We ran PBE+D3 on a two-dimensional structure of SrPbPCl (remark: doubtful) and found that its ionization energy is 5.91 eV. We ran HSE06 on a two-dimensional structure of Bi3SbTe6 and found that its ionization energy is 5.53 eV. We ran PBE+D3(BJ) on a two-dimensional structure of SnSSe (remark: doubtful) and found that its ionization energy is 5.98 eV. We ran PBEsol on a two-dimensional structure of WSe2 (strained -0.5% along both in-plane axes) and found that its ionization energy is 5.12 eV. When a two-dimensional structure of WMoS4 is calculated with RPBE, the ionization energy is 5.61 eV. When a two-dimensional structure of HfZrS2Se2 (strained +3% along both in-plane axes) is calculated with PBEsol, the ionization energy is 6.13 eV. When a sheet of ZnCdP2S6 is calculated with PBEsol, the ionization energy is 6.21 eV. When a two-dimensional structure of GeS (strained +0.5% along both in-plane axes) is calculated with PBE (remark: doubtful: it relaxed to a cell whose proportions differ from the given one's by over 8%), the ionization energy is 5.13 eV. When a two-dimensional structure of Hf2ZrSe6 is calculated with PBEsol, the ionization energy is 5.47 eV. When a sheet of Ga2TeSe (-1% uniaxial strain in its plane, at right angles to a shortest lattice vector) is calculated with r2SCAN (remark: doubtful), the ionization energy is 5.65 eV. We ran PBE+D3(BJ)+SOC on a two-dimensional structure of InS (uniaxial ε = +2.4% along the shortest lattice translation) and found that its ionization energy is 6.25 eV. When a two-dimensional structure of WMoO6 (strained +0.8% along both in-plane axes) is calculated with PBEsol (remark: doubtful), the ionization energy is 8.25 eV.